Calculated properties

Crystal, Symmetry, System, Functional, Remark, Result
V7Mo intermetallic, R-3m, "Ta_Mo, on 1 of 4 sublattice sites", GGA-PBEsol, -, DOS within ~0.4 eV of EF 1.471 states/eV per atom
Ti3Mo2 intermetallic, R-3m, -, N12, -, DOS within ~0.2 eV of EF 1.348 states/eV per atom
Cu3NiAl6 intermetallic, Amm2, -, HISS, doubtful: the cell and its end members may not have kept one structure, formation energy referenced to the I4/mmm phases of Ni2Al3 and Cu2Al3 26.38 meV atom⁻¹
VPtPd6, P4/mmm, -, GGA-PBEsol, -, DOS within ~0.4 eV of EF 1.133 states/eV per atom; spin polarization near the Fermi level 7.29 %; maximum site-projected spin moment 0.405 Bohr magnetons
Zr4GaC2, Cmcm, "Ta substituting for Zr (4-fold site), 1 in 24", r²SCAN, -, a-axis lattice constant 3.410 Å; b-axis length 11.31 Å; lattice parameter c 11.86 Å; average bond length at the dopant site (4 nearest neighbors) 2.331 Å; relative change in mean atomic volume -0.930 %
Pt5Al intermetallic, Cmmm, "Au_Pt (site 1 of 3), on 1 of 30 sublattice sites", rev-vdW-DF2, doubtful: it includes the strain energy of another functional's geometry, substitutional energy 0.5 eV
rhombohedral bismuth ferrite, R3c, "Sb_Fe, on 1 of 8 sublattice sites", r²SCAN, -, a-axis lattice constant 5.639 Å; lattice parameter c 13.89 Å; average bond length at the dopant site (6 nearest neighbors) 1.996 Å; relative change in mean atomic volume 2.390 %
Mg2Co3Ga, P63/mmc, "(10-10) surface, 8.4 Å film", HSE, -, computed Eg 0.0 eV